Computed values

According to r2SCAN, CoInNi2Sb in P3m1 has a computed energy gap of 0.0 eV. At the LDA level, YInP2O8 in I-4m2 shows a direction-averaged hole mass mh (harmonic mean) of 2.586 mₑ, a Voigt–Reuss–Hill shear modulus of 66.26 GPa, an E_Hill of 175.2 GPa, a maximum zone-centre phonon frequency ω_max of the modelled cell of 1080 1/cm, a Poisson's ratio νH in the Hill approximation of 0.322 and a vL (polycrystal) of 7.181 km/s. At the LAK level, Cd3PbS3Se in Cm shows a computed energy gap of 2.1 eV. According to PBEsol, ordered In0.6Al0.4As in R3m (remark: without LO-TO splitting) has a highest Γ-point phonon frequency of 358 1/cm. According to PBEsol, AuCsO in Cmcm has a conduction-band effective mass of 1.05 mₑ. According to PET-MAD-S 1.6 (machine-learned potential), CsH2Pt in Cmcm (remark: without LO-TO splitting) has a highest Γ-point phonon frequency of 1558 1/cm. At the HSE06+D3(BJ) level, ordered MgTaI0.5Br3.5 in Cm shows a volume per atom of 25 Å^3/atom. At the HSE06 level, HNb2 in C2/m shows an enthalpy of formation of -0.2 eV per atom. At the PBEsol level, CrHf2Mn3 in R-3m shows an incompressibility of 199 GPa. At the r2SCAN level, ordered Cd0.2Hg0.6Zn0.2Te in R3m shows a cell length a of 4.582 angstrom, a lattice parameter c of 56.19 angstrom, a D_calc of 6.914 g/cc and an average distance from each atom to its closest neighbor of 2.783 angstrom. According to PET-OMat-S (machine-learned potential), ordered AlSb0.5As0.5 in P4/mmm (+2.4% strain along the [110] axis, no transverse cell relaxation) has a min. optical phonon freq. at Γ (imag. as negative) of -99.60 1/cm. According to HSE06+D3(BJ), ordered ZrI0.5Cl0.5Br2 in Pm has a computed energy gap of 0.8 eV. According to PBEsol, ordered Rb0.5K0.5CaAs in P4mm has a direction-averaged hole mass mh (harmonic mean) of 0.950 mₑ, a Voigt–Reuss–Hill shear modulus of 10.56 GPa, an E_Hill of 27.49 GPa, an elastic constant C11 of 47.34 GPa and an elastic constant C12 of 4.26 GPa. According to vdW-DF-cx, NaNbO2 in R3m has a conduction-band effective mass of 1.03 mₑ. According to PBEsol, N3TiW2 in P63mc has an average DOS within approximately ±0.4 eV of the Fermi level of 0.528 states/eV per atom. According to r2SCAN, Li2GeTe3 in Imm2 has an enthalpy of formation of -0.6 eV per atom. At the PBEsol level, CdZn4STe4 in Imm2 shows an incompressibility of 52 GPa. According to r2SCAN, CaYIr3Rh in R3m has a volume per atom of 18 Å^3/atom. At the HSE12s level, CoIrNb2Si4Zr2 in C222 shows a computed energy gap of 0.0 eV. At the PBEsol level, WRhPt in Imm2 shows an enthalpy of formation of -0.3 eV per atom. At the r2SCAN level, AlGa2P2Sb in I-4m2 (remark: without LO-TO splitting) shows a highest Γ-point phonon frequency of 415 1/cm. At the r2SCAN level, KAgPCl6 in C2 (remark: without LO-TO splitting) shows a highest Γ-point phonon frequency of 388 1/cm. According to PET-OMat-S (machine-learned potential), CuGaNiSr in R3m has a volume per atom of 20 Å^3/atom. According to r2SCAN, Al3As2P in Imm2 ((001) in-plane biaxial strain of -1.5%) has a volume per atom of 22 Å^3/atom.